compound & space group & system & functional & remark & result \\
\hline
PrSn2 (0 0 1) & Cmmm & terminated by half a layer of Pr2Sn, with 3 Sn beneath & r²SCAN & - & isotropic part of the surface stress tensor (positive for tension) 0.7 N/m \\
hafnon (HfSiO4) & - & phosphorus incorporated on the silicon sublattice adjacent to boron incorporated on the silicon sublattice & r²SCAN & some electrons of B_Si–P_Si(-4) may be the host's own; B_Si–P_Si(-4) may not be converged; some electrons of P_Si(-3) may be the host's own & pair binding energy for B_{Si}⁻¹ + P_{Si}⁻³ -> (B_{Si}–P_{Si})⁻⁴ (isolated defects minus complex) -0.53 eV \\